DFT results

DD-r2SCANH gives Cs2MgPbTe4 (I-42m) a calculated electronic band gap of 1.48 eV.
PBE0 gives LuKO2 (P63/mmc) (at the lattice parameters of KYO2) a calculated electronic band gap of 5.76 eV.
PBEsol gives SrCa2F6 (P-31m) (+0.8% biaxial strain in the (0001) plane) a calculated electronic band gap of 6.67 eV.
r2SCAN predicts that Zn2Cd2MgO5 (R3m) (+2% (10-10) biaxial strain, out-of-plane dimension fixed) has a calculated electronic band gap of 0.66 eV.